DFT results

formula  case  theory  remark  Mo 3d5/2 core-electron binding energy (CEBE) from EF on a scale anchored to one measured line [eV]  Mo 3d5/2 relative binding energy (substrate line set to zero) [eV]
clean Mo(110) surface  surface Mo atom (bonded to H and 10 Mo, and to 2 C of the adsorbate; 0.1 Å above the adsorbate-free surface's top heavy atom) beside intact adsorbed butanal, surface coverage 0.89 nm⁻²  RPBE ΔSCF on r2SCAN+rVV10 geometries  its lab check passed, but had no case like this  227.81  -0.09